{"compound": "Rh(MeCp) adsorbed on Rh(100)", "method": "rev-vdW-DF2", "remark": "this method missed its lab check; a ligand is bound by another atom than usual; an adsorbate's ring lies on the surface, and has nearly left its metal", "E_f [reference phases: Rh(s), CH4(g), H2(g)] [eV]": 4.58}